With r2SCAN, we obtain for YTi2Ir3 (space group P4/mmm) a mean atoms-in-molecules (AIM) charge on Y of 1.59 e, a mean atoms-in-molecules (AIM) charge on Ti of 1.60 e and a mean atoms-in-molecules (AIM) charge on Ir of -1.60 e.
Calculations on Ti2AlC MAX phase (space group P63/mmc) with r2SCAN yield an average interband contribution to Im(ε) in the 800–2500 nm range of 23.
With r2SCAN, we obtain for Hf2V3Mn (space group R-3m) a Hf 5d orbital occupancy per atom of 3.2, a DOS-weighted average of E − E_F over occupied Hf 5d states of -1.43 eV, a V 3d orbital occupancy per atom of 3.9, a DOS-weighted average of E − E_F over occupied V 3d states of -1.37 eV, a Mn 3d orbital occupancy per atom of 5.8 and a DOS-weighted average of E − E_F over occupied Mn 3d states of -2.13 eV.
Calculations on Mg6CuIn2 (space group P-62m) with r2SCAN yield an In quadrupolar coupling magnitude of 226 MHz and a highest In NQR frequency of 37.7 MHz.